Simulation summary

According to MACE-MPA-0 (machine-learned potential), the neutral Sc vacancy in tetragonal ScZr₂InN (P4/mmm, tetragonal) (30-atom cell, from the pure elements) has a formation energy of 2.4 eV.

At the rVV10 level, a 2D form of monoclinic Hf₂Zr₃S₇Se₃ (Cm, monoclinic) (1 layer) shows a calculated band gap of 0.8 eV.

At the rev-vdW-DF2 level, a Se dopant on an O site in monoclinic RbAgO₂ (C2/c, monoclinic) (1 in 16) (remark: doubtful: it includes the strain energy of another functional's geometry) shows a substitution energy of 1.3 eV.

At the PBEsol level, the (110) surface of Nb5IrRh4 (P4/mmm) (4.0 Å film) shows a calculated band gap of 0.0 eV.

According to r²SCAN+SOC, tetragonal YHf₂Rh₃ (P4/mmm, tetragonal) has a density of states within about 0.4 eV of the Fermi level of 0.665 states/eV per atom.

According to r²SCAN+D3(BJ), a 2D form of trigonal AgInP₂Se₆ (P3̄1c, trigonal) (4 layers) has a hole mass (harmonic mean over directions) of 0.610 m_e.

According to PBEsol, the (010) surface of La2PtSn2 (C2/m) (9.3 Å film) has a work function of 3.5 eV.

According to PBEsol+DMFT, hexagonal MnFe₂Co (P6̄m2, hexagonal) has a largest lasting moment of a d shell in the paramagnet of 0.398 μB, a largest instantaneous moment of a d shell of 2.027 μB and a mass enhancement of the quasiparticles of 1.581.

According to PBEsol, a Zr dopant on a Hf site (site 1 of 3) in monoclinic ScHf₅C₆ (C2/m, monoclinic) (1 in 20) has a substitution energy of 0.2 eV.

According to r²SCAN+SOC, Bi substituting for Hf in Co2HfSi2 (I4/mmm) (1 in 5) has a substitution energy of 5.2 eV.

At the r2SCAN level, orthorhombic SrLaNSe (Pca2₁, orthorhombic) shows a formation energy of -1.9 eV/atom.

At the r2SCAN level, a P dopant on an As site (5-fold site) in triclinic HfZrTiPdNi₃As₄ (P1, triclinic) (1 in 12) shows a lattice constant a of 3.772 Å, a lattice constant b of 6.387 Å, a lattice constant c of 7.274 Å, a mean distance from the doped site to its 5 nearest neighbours of 2.345 Å and a change in volume per atom of -0.595 %.